Simulation summary

PET-OMat-S (machine-learned potential) predicts that Ge4SO7 in R3 has a C$_{44}$ of 41.47 GPa, a Poisson's ratio ν$_H$ in the Hill approximation of 0.405, a v$_L$ (polycrystal) of 4.819 km s⁻¹, a polycrystalline transverse sound velocity of 1.930 km s⁻¹ and a Debye temperature derived from elastic moduli of 297.4 K.